Computed values

Li substituting for Be in Rb3NaBe2F8 in P-3m1 (12.5% Li) was studied in DFT-PBEsol, where its net spin magnetisation per cell equals 1 Bohr magnetons and its maximum local spin moment equals 0.336 Bohr magnetons.
A Sn-on-Al substitution (site 1 of 2) in ordered In0.5Ga0.5AlS3 in R3 (substituted fraction x = 1/6) was studied in DFT-HSE06 (remark: doubtful), where its net spin magnetisation per cell equals 0.500 Bohr magnetons and its maximum local spin moment equals 0.128 Bohr magnetons.
a Bi$_2$InS$_4$Cl(010) slab in C2/m (9.7 Å slab) was studied in mBEEF, where its VBM depth below vacuum equals 6.22 eV.
Within DFT (LDA), the (100) surface of Ca2Pb in Pnma (14.7 Å film) (remark: doubtful: it includes the strain energy of another functional's geometry) is found to have a specific surface energy of 0.74 J/m2.
The (10$\bar{1}$0) surface plane of Hf$_6$GaBi$_2$ intermetallic in P$\bar{6}$2m (13.1 Å slab) was studied in HSE12s (remark: doubtful: it includes the strain energy of another functional's geometry), where its specific surface energy equals 1.50 J/m2.
A neutral missing Zr atom (v$_{Zr}$) (site 2 of 4) in CaPb$_3$Zr$_4$O$_{12}$ (calcium lead zirconium oxide) in P1 (40-atom simulation cell) was studied in DFT-HSE06, where its average displacement of first-nearest-neighbor atoms away from the defect site equals 0.247 angstrom and its maximum atomic displacement in the host lattice equals 0.741 angstrom.
Mg$_6$Ga$_2$N (magnesium gallium nitride) in Fm$\bar{3}$m was studied in MS-PBEl (remark: doubtful: it includes the strain energy of another functional's geometry), where its ΔH$_f$ equals -0.25 eV atom⁻¹.
Within HSE12, LaAu3Al3 in Pmmn is found to have a DOS within ~0.4 eV of E$_F$ of 0.324 states/eV per atom.
A sheet of OsTlOCl4 in C2/m (1 layer) was studied in rVV10, where its ΔH$_f$ equals -0.89 eV atom⁻¹.
Within DFT-r2SCAN, a neutral missing Te atom (v$_{Te}$) in Ca$_3$NTe in Pm$\bar{3}$m (40-atom host supercell, chemical potentials taken from the elemental phases) is found to have a defect formation enthalpy ΔH$_f$ of 3.91 eV.
A B-on-Si substitution (B$_{Si}$) (site 3 of 4) in silica in P2$_1$/c (sublattice concentration 1/16) was studied in DFT-HSE06, where its calculated max. energy gap near E$_F$ equals 5.623 eV, its calculated energy gap between occupied and unoccupied states equals 1.772 eV, its net spin magnetisation per cell equals 1 Bohr magnetons and its maximum local spin moment equals 0.375 Bohr magnetons. Experimentally, undoped SiO2 (phase not stated) has a band gap of 9.0 eV (indirect).
Within vdW-DF-C09, Y substituting for Ba in Ba6IrPt2 in R-3 (1 in 24) (remark: doubtful: it includes the strain energy of another functional's geometry) is found to have a substitution energy E$_{sub}$ of -0.54 eV.
Within DFT-r2SCAN, InAl$_3$As$_2$Sb$_2$ in R3m is found to have a calculated band gap of 0.82 eV.
a Cd$_3$HgS$_3$Se(010) slab in Cm (4.2 Å slab) was studied in HSEsol, where its conduction band minimum below the vacuum level equals 3.63 eV.
Within DFT-PBEsol, Co$_3$Ag$_2$Cu$_2$ intermetallic in I4mm is found to have a polycrystalline transverse sound velocity of 2.518 km s⁻¹ and a Debye temperature (elastic) of 361.8 K.
Ni$_2$CuAg$_5$Al$_2$ intermetallic in Pm was studied in EAM (force field), where its K$_0$ equals 117 GPa.
A neutral Sc-on-Al antisite in ScV2AlO6 in R3 (40-atom cell) was studied in DFT-r2SCAN (remark: doubtful: the run may have ended in a false, metastable or unconverged electronic or spin state), where its DOS within ~0.4 eV of E$_F$ equals 0.277 states/eV per atom and its electron spin polarization in an energy window around E$_F$ equals 100 %.
Within SOGGA, PbCd$_2$HgSe$_4$ (lead cadmium mercury selenide) in I$\bar{4}$2m is found to have a ΔH$_f$ of -0.33 eV atom⁻¹.
Rh$_8$Pt intermetallic in I4/mmm was studied in DFT-PBEsol, where its elastic stiffness c33 equals 463.8 GPa, its elastic stiffness c44 equals 201.6 GPa, its Voigt-Reuss-Hill Poisson ratio ν$_{VRH}$ equals 0.262, its longitudinal sound velocity v$_l$ (polycrystalline) equals 6.144 km s⁻¹, its polycrystalline transverse sound velocity equals 3.488 km s⁻¹ and its Debye temperature (elastic) equals 482.9 K.
A Nb-on-Mo substitution (Nb$_{Mo}$) in TaWMo$_2$Co$_{12}$ intermetallic in P$\bar{6}$m2 (sublattice concentration 1/6) was studied in DFT-r2SCAN, where its DOS within ~0.4 eV of E$_F$ equals 0.621 states/eV per atom, its electron spin polarization in an energy window around E$_F$ equals -8.20 %, its net spin magnetisation per cell equals 16.89 Bohr magnetons and its maximum local spin moment equals 0.744 Bohr magnetons.
Within optB88-vdW, the (010) surface plane of SrCa$_2$Te$_3$ (strontium calcium telluride) in Immm (12.8 Å slab) is found to have a conduction band minimum below the vacuum level of 2.98 eV.
A neutral Mg vacancy in Mg3Ag3Sn in P63/m (28-atom cell, from the pure elements) was studied in MS1 (remark: doubtful: it includes the strain energy of another functional's geometry), where its defect formation enthalpy ΔH$_f$ equals 0.96 eV.
Within r2SCAN+D4, a 2D sheet of Ga4TeSeS2 (remark: doubtful) is found to have a conduction band minimum below the vacuum level of 3.60 eV.
Within DFT-HSE06, a lutetium oxide(0001) slab in R$\bar{3}$c (4.9 Å slab) is found to have a conduction band minimum below the vacuum level of 1.14 eV. Experimentally, Lu2O3 (Ia-3) has an electron affinity of 2 eV.